| compound | symmetry | system | functional | remark | result |
|---|---|---|---|---|---|
| Nb2Ru3Sn2 | R3m | neutral Sn vacancy (13-fold site), 28-atom cell | HSE06 hybrid DFT | - | theoretical largest energy gap near the Fermi level 0.319 eV; theoretical electronic gap between occupied and empty levels 0.091 eV |
| tetragonal VRu3Si2 | P4/mmm, no. 123 | (110) face, 8.2 Å slab | HSE06 hybrid DFT | doubtful | largest atomic spin magnetic moment 1.739 μB |
| MgZrSb | - | (100) film, about 11 Å thick (on the ordered crystal's own axes), with Cd for the outermost Mg | HSE06 hybrid DFT | - | DOS within ~0.2 eV of EF 0.324 states/eV per atom |
| tetragonal VTaC2 | P4mm, no. 99 | neutral Ta on the vanadium site (Ta_V) (site 3 of 3), simulation box of 48 atoms | r2SCAN+rVV10+SOC | - | DOS within ~0.4 eV of EF 0.429 states/eV per atom |